The ligand transfer F* + SiHCl(CH3)2 → Cl* + SiHF(CH3)2, which hands Cl to a top Pb atom (originally bonded to 7 F) on (111) crystal plane of beta-phase PbF$_2$, as a surface (surface unit cell of 1.35 nm²) was studied in ωB97M-V//r²SCAN+rVV10 (remark: not checked against measurements; may include a rearrangement of the surface), where its E(adsorbed products) − E(separated reactants) equals -1.24 eV.

inward hopping of B atoms at the RhAl(110) surface with Al/Rh termination (1.3 boron atoms nm⁻², surface to subsurface (depth ≤ 2.15 Å), most stable site in each region) was studied in BEEF-vdW + harmonic transition-state theory on rescaled rev-vdW-DF2 geometries and vibrations (remark: not checked against measurements; run without spin, though it may be magnetic), where its log₁₀[k(200 °C)/s⁻¹] equals 3.6, its log₁₀[k(300 °C)/s⁻¹] equals 5.2 and its log₁₀[k(400 °C)/s⁻¹] equals 6.3.

An interstitial Au atom in 4H-SiC (4H polytype, charge +2, spin 1/2, about Cs symmetry, nucleus: Si with 4 C at 1.83 to 1.90 Å, 1.83 Å from the atom with the most spin) was studied in HSE (remark: the isotropic part lacks core polarization), where its ²⁹Si A-tensor principal component of least magnitude equals 21.5 MHz, its middle principal silicon-29 HFC value by magnitude equals 21.6 MHz and its largest-magnitude principal component of A(²⁹Si) equals 22.3 MHz.

interstitial hydrogen near the interface between SiO$_2$ and Si(111) (d = 3.4 Å from interface 1 into the a-SiO$_2$, q = +1: bonded to 1 O, q = -1: bonded to 1 Si, Fermi level at the valence-band maximum of Si, relative to H$_2$ molecules) was studied in r²SCAN (remark: one site in one model; includes a wider rearrangement of the stack; its rebonding leaves an atom further out short of a bond; not checked against measurements), where its formation energy for a defect charge of -1 equals 2.32 eV.

BAs (F-43m) at 6.25% Mg occupancy of the B site (2.3×10²¹ Mg atoms per cm³) (periodic neutral impurities, r2SCAN lattice of the undoped host, spin-orbit coupling neglected) was studied in r²SCAN (remark: the same calculation in HSE06 missed its lab check), where its calculated band gap change of the undoped host at the same hole concentration in a jellium background equals 0.038 eV, its conductivity effective mass of the undoped host with an equal hole concentration in jellium equals 0.381 mₑ and its unscreened ħω_p (undoped host, same hole concentration in jellium) equals 2.87 eV.

an La atom inserted into amorphous TaN (initially placed in the largest voids and relaxed, averaged over sites) was studied in PBEsol on r²SCAN geometries (remark: the same calculation in r2SCAN missed its lab check; a learned potential made the glass; other atoms move most in some hops; some hops end in hardly any well; an estimate, as the glass settled further at some sites; single hops understate the barrier to diffusion), where its E$_{sol}$(TS) of the lowest-barrier hop, ref. bulk La equals 1.82 eV.

Within transition-state theory on ωB97M-V//r²SCAN+rVV10, the reaction GaCl3(g) + H* → GaCl2* + HCl(g) (exchange with a surface group; the molecule's Cl atom bonds to the surface group's H atom, and the rest of the molecule stays on the surface) at a surface P atom on H-passivated InP(001) with a 2×2 reconstruction (each dimer carrying one hydrogen atom, supercell area 1.39 nm²) (remark: not checked against measurements; the products lie above the transition state; the saddle may be that of another motion) is found to have a base-10 logarithm of the per-site rate (s⁻¹, per free site) of barrier crossing from the gas at 1 Torr and 700 °C of 1.6, a log10 of the rate coefficient in s⁻¹ for crossing the barrier out of the adsorbed state at 400 °C of -1.6, a log10 of the rate coefficient in s⁻¹ for crossing the barrier out of the adsorbed state at 550 °C of 1.2 and a log10 of the rate coefficient in s⁻¹ for crossing the barrier out of the adsorbed state at 700 °C of 3.1.

Within r²SCAN+rVV10, the removal of one surface atom as IrO3(g) on initially bare Ir(100), after adsorbing 13.6 O per nm² (1.18 nm² cell) (remark: not checked against measurements; an upper bound) is found to have an energy required for removal at the least strongly held site found, any ligands being taken from the surface of 4.60 eV.

Within r²SCAN+rVV10, the band of the scissor of NH2 bonded to Si (the higher in wavenumber of 2 such; one mode per cell) at the reacting site after the step N-H* + N-Hf(NH2)3* → (N)2Hf(NH2)2* + NH3 (earlier: HfCl4 binds at N-H and loses Cl as HCl, then NH3 replaces the grafted group's Cl with NH2, releasing HCl (three times)) on β-Si$_3$N$_4$(0001) with 6.0 NH$_2$/nm² and 6.0 NH/nm² (1.5 nm² supercell) (remark: not checked against measurements; the product may have lower forms) is found to have a surface-normal component of the infrared intensity per cell of 7.0 km/mol.

the dissociation of TaNI$_3$* into TaNI$_2$* and I* on N-terminated ε-TaN(10$\bar{1}$1) was studied in harmonic transition-state theory on r²SCAN+rVV10//rev-vdW-DF2 (remark: the same calculation in rev-vdW-DF2 missed its lab check on barriers; the saddle has no imaginary mode on a rigid slab), where its 200 °C forward rate constant, log10(k/s⁻¹) equals 12.2, its 300 °C forward rate constant, log10(k/s⁻¹) equals 12.2, its 400 °C forward rate constant, log10(k/s⁻¹) equals 12.2 and its log10 of the reverse rate constant in s⁻¹ at 300 °C, per site at unit coverages equals 6.1.

Within r²SCAN, Cr solute in Mo$_3$Al (space group #223) (chemical-potential range limited by precipitation of the pure elements or by vacancies forming spontaneously, without other compounds as competing phases) (remark: this method missed its lab check; this route is in doubt) is found to have an activation energy for Mo-vacancy-mediated diffusion at equilibrium under Mo-rich conditions, referenced to the most stable site of 6.51 eV and an activation energy for Mo-vacancy-mediated diffusion at equilibrium under Al-rich conditions, referenced to the most stable site of 6.17 eV.

The reaction O-H* + Ti(OiPr)4 → O-Ti(OiPr)3* + iPrOH (first ligand exchange) on hydroxylated monoclinic HfO2(-111), with 2.3 terminal OH, 2.3 bridging OH and 2.3 H2O per nm² (1.31 nm² cell) was studied in RPBE//r²SCAN+rVV10 (remark: r2SCAN+rVV10 missed its lab check on barriers; a higher saddle may lie on the way; includes a rearrangement after desorption), where its ΔE‡_overall, largest rise from any state to a subsequent one, desorption step included equals 1.73 eV.

the reaction Ni(CH2CHCH2)(Cp)* → Ni(cyclo[CCHCHCHCH])(CH2CHCH2)* + H* on Ni-terminated δ-Ni2Si(100) (axes b < a < c) precovered with 2.9 N(CH3)2 per nm² (1.05 nm² surface supercell) was studied in rev-vdW-DF2 (remark: this method missed its lab check on clean surfaces' barriers; the layer rearranges into a higher form than its reference, and a lower one may exist; an adsorbate's ring lies on the surface, and has nearly left its metal), where its activation barrier relative to the adsorbed reactant equals 0.93 eV.

Within r²SCAN, an O atom (bonded to 1 In, 2 Ga and 1 Zn; to 1 In and 2 Ga without the defect; 3.30 Å from the defect) at an O vacancy (charge +2; the missing O was bonded to 1 In and 2 Ga; nearest metals Ga at 2.4 Å, In at 2.5 Å, Ga at 2.5 Å, Zn at 2.9 Å and Zn at 3.3 Å) in In-Ga-Zn oxide (amorphous, 1:3:2 metal atomic ratio) (remark: not checked against measurements; a learned potential made the glass; without the cell's charged background, about 0.2 eV higher per unit of positive charge; with the core hole its sign may differ) is found to have a ΔE$_B$(O 1s, initial state) with respect to the pristine-film O average of 0.21 eV and an initial-state contribution to the O 1s binding energy shift, referenced to the same atom with no defect present of 0.14 eV.

Bi on Si's site next to C on Si's site in diamond cubic Si (space group Fd-3m) (net spin 1 μB at charge 0 and 0 μB at charge -1) was studied in DD-r²SCAN (remark: such barriers missed their lab check, and real ones can be far lower), where its Marcus barrier for electron capture in charge state 0 equals 0.00 eV and its Marcus barrier for hole capture in charge state -1 equals 1.39 eV.

Within optB88-vdW on rev-vdW-DF2 geometries, an ordered monolayer of the phosphonic acid C11H25O4P (R-PO(OH)2 → RPO3H* + ½ H2, R = 11-hydroxyundecyl) on bare Ni(111) substrate (molecules packed at 3.21 per nm², 1 to a cell) (remark: not checked against measurements; uncertain by about 0.2 μB) is found to have a spin moment of the ferromagnetic slab after coating minus that before of 0.1 μB per molecule.

Within r²SCAN, an O atom (bonded to 4 In; 3.53 Å from the defect) at an O vacancy holding one H (charge +1; as H on metal; the missing O was bonded to 2 In and 1 Ga; nearest metals Ga at 1.9 Å, In at 2.1 Å, In at 2.7 Å, In at 3.3 Å and In at 3.5 Å) in amorphous oxide of In and Ga in the atomic ratio 2:1 (remark: such values missed their lab check; a learned potential made the glass) is found to have a ¹⁷O quadrupolar coupling constant C_Q of -1.81 MHz and a η$_Q$ of 0.77.

Within HISS, Mg on C's site next to a vacancy of C in C (space group Fd-3m) (net spin 2 μB at charge -2 and 1 μB at charge -3) (remark: an unsure charge correction; such values missed their lab check) is found to have a relaxation energy in charge state -2, from the equilibrium geometry of charge state -3 of 0.10 eV, a dimensionless Huang–Rhys coupling constant S for the defect relaxing in charge state -2 from its charge -3 geometry of 1.5, an accepting-mode phonon energy ħΩ for charge state -2, along the -2/-3 configuration coordinate of 69 meV, a relaxation energy in charge state -3, from the equilibrium geometry of charge state -2 of 0.15 eV, a dimensionless Huang–Rhys coupling constant S for the defect relaxing in charge state -3 from its charge -2 geometry of 1.9 and an accepting-mode phonon energy ħΩ for charge state -3, along the -2/-3 configuration coordinate of 78 meV.

Within r²SCAN, a Zn atom (bonded to 4 O; 2.97 Å from the defect) at interstitial H (charge +1; as a hydroxyl; nearest metals Zn at 2.4 Å, Zn at 2.5 Å, Zn at 2.5 Å, Zn at 2.6 Å and Zn at 2.6 Å) in amorphous oxide of In and Zn in the atomic ratio 1:5 (remark: not checked against measurements; a learned potential made the glass; includes a lasting rearrangement of the glass; without the cell's charged background, about 0.2 eV higher per unit of positive charge; with the core hole its sign may differ) is found to have a ΔE$_B$(Zn 1s, initial state) with respect to the pristine-film Zn average of -0.54 eV and an initial-state contribution to the Zn 1s binding energy shift, referenced to the same atom with no defect present of -0.02 eV.

Within PBEsol on r²SCAN+rVV10 geometries, an MFM capacitor at V = 0 (film: Pca21 Hf$_{0.5}$Zr$_{0.5}$O$_2$ (111), both electrodes: Ru (0001)) (6 cation planes thick, ordered alloy, hcp Ru strained to fit the film, abrupt single-domain model, polarization counted from cubic fluorite, with Zr in place of all the outermost cations at its top interface) (remark: not checked against measurements) is found to have a difference in average electron barrier height of the two interfaces (polarization up minus down) of 0.04 eV and an E$_{up}$ − E$_{down}$ per unit area of -0.03 J m-2.

An In atom (bonded to 6 O at 2.06 to 2.56 Å) in In-Ga-Zn oxide (amorphous, 2:1:2 metal atomic ratio) (defect-free, melt-quenched sample 7) was studied in HSE06 on r²SCAN geometries (remark: such values missed their lab check, which had only other elements; a learned potential made the glass), where its indium-115 quadrupolar coupling C_Q equals 243 MHz.

The reaction Hf(NH2)* + 3 F* → Hf vacancy + HfF3(NH2)(g) at a top Hf atom (originally bonded to 6 F) on HfF4(100) (1.52 nm² cell) was studied in r²SCAN+rVV10 (remark: not checked against measurements), where its desorption energy (E$_{des}$) of the etch product equals 4.07 eV.

Within HSE06-D3(BJ)//r²SCAN+rVV10, the reaction O-H* + Si(OMe)4 → O-Si(OMe)3* + MeOH (first ligand exchange) on OH-terminated α-cristobalite SiO$_2$(101) with 4.9 OH nm⁻² as single silanols (1.63 nm² surface cell) (remark: r2SCAN+rVV10 missed its lab check on barriers; a higher saddle may lie on the way) is found to have a ΔE‡ relative to the adsorbed reactants of 1.22 eV, an E(TS) − E(separated reactants) of 0.08 eV and a reverse barrier from the adsorbed products of 1.06 eV.

Zn single atom on a free-standing 1H-WSe$_2$ monolayer with a single O-for-Se substitution in the top Se layer was studied in HSE06+rVV10 on r²SCAN+rVV10 geometries (remark: not checked against measurements), where its out-of-plane diffusion barrier across the sheet from the top side, from the landing site equals 4.12 eV and its bottom-to-top penetration barrier (E$_b$) from the as-landed adsorbed state equals 3.95 eV.

SiF$_2$N(CH$_3$)$_2$* ⟶ SiFN(CH$_3$)$_2$* + F* on the Si-terminated ZrSi$_2$(021) surface (c < a < b) was studied in harmonic transition-state theory on RPBE//rev-vdW-DF2, where its 200 °C forward rate constant, log10(k/s⁻¹) equals -1.4, its 300 °C forward rate constant, log10(k/s⁻¹) equals 1.0, its 400 °C forward rate constant, log10(k/s⁻¹) equals 2.7 and its log10 of the reverse rate constant in s⁻¹ at 300 °C, per site at unit coverages equals 2.3.

Within G0W0@ωB97X-D3(BJ)//ωB97X-D3(BJ), gaseous Ta(NMe2)2 (name: bis(dimethylamido)tantalum) (remark: not checked against measurements) is found to have an ionization energy of occupied level 1, counted from the highest, degenerate levels grouped of 5.7 eV, an ionization energy of occupied level 2, counted from the highest, degenerate levels grouped of 6.0 eV, an ionization energy of occupied level 3, counted from the highest, degenerate levels grouped of 6.4 eV, an ionization energy of occupied level 4, counted from the highest, degenerate levels grouped of 8.5 eV, an ionization energy of occupied level 5, counted from the highest, degenerate levels grouped of 9.2 eV and an ionization energy of occupied level 6, counted from the highest, degenerate levels grouped of 11.5 eV.

An O atom (bonded to 1 In and 3 Zn; 2.84 Å from the defect) at an O vacancy holding two H (charge 0; as two H on metals; the missing O was bonded to 4 Zn; nearest metals Zn at 1.9 Å, Zn at 1.9 Å, Zn at 1.9 Å, Zn at 2.2 Å and Ga at 3.5 Å) in In-Ga-Zn oxide (amorphous, 5:1:6 metal atomic ratio) was studied in HSE06 on r²SCAN geometries (remark: such values missed their lab check; a learned potential made the glass), where its ¹⁷O quadrupolar coupling constant C_Q equals 2.15 MHz.

Within r²SCAN+rVV10, the reaction NH3(g) + C2H5* → NH2* + C2H6(g) (exchange with a surface group; the molecule's H atom bonds to the surface group's C atom, and the rest of the molecule stays on the surface) at a surface Al atom on otherwise clean AlN(10-10) (a neighbouring N bears H, 1.23 nm² cell) (remark: not checked against measurements) is found to have a reactant adsorption energy (negative if bound) of -2.06 eV, an E(separated products) − E(separated reactants) of -1.14 eV, an energy change on going from infinitely separated reactants to surface-bound products, before any desorb of -1.60 eV and an energy required to desorb the gaseous product of 0.46 eV.

An O atom (bonded to 2 Ga and 1 Zn; 3.08 Å from the defect) at interstitial H (charge +1; as a hydroxyl; nearest metals Zn at 2.5 Å, Zn at 2.6 Å, Ga at 3.3 Å, Zn at 3.4 Å and In at 3.4 Å) in amorphous InGaZnO4 of low density (5.24 g/cm³) was studied in r²SCAN (remark: such values missed their lab check; a learned potential made the glass; includes a lasting rearrangement of the glass), where its ¹⁷O quadrupolar coupling constant C_Q equals 5.74 MHz and its η$_Q$ equals 0.47.

Within r²SCAN, Y on Zr's site in HfZrO4 (space group Pc) (net spin 1 μB at charge 0 and 0 μB at charge -1) (remark: the same atoms are lower as another defect; from an extrapolated curve; such values missed their lab check) is found to have a relaxation energy in charge state 0, from the equilibrium geometry of charge state -1 of 0.71 eV and a dimensionless Huang–Rhys coupling constant S for the defect relaxing in charge state 0 from its charge -1 geometry of 23.

Within r²SCAN-D4//ωB97X-D3(BJ), the gas-phase ion-pair formation e⁻ + Ge(NMe2)4 → Ge(NMe2)3⁻ + NMe2⁺ (rearranged) + e⁻ (remark: not checked against measurements) is found to have a 0 K thermochemical limit for the reaction of 6.97 eV.

Within r²SCAN molecular dynamics, one impact of a neutral 5 eV O atom on bare TiN(100) (incident along the normal, aimed at a point 0.1 Å from the highest Ti atom, on a line that passes 0.10 Å from Ti 0.2 Å below the top and 0.10 Å from N 2.2 Å below the top, slab at 0 K) (remark: not checked against measurements; the total energy wasn't well conserved; one trajectory, not a mean) is found to have a final translational energy E$_f$ of scattered O of 2.59 eV and a final-to-initial energy ratio of scattered O of 51.9 %.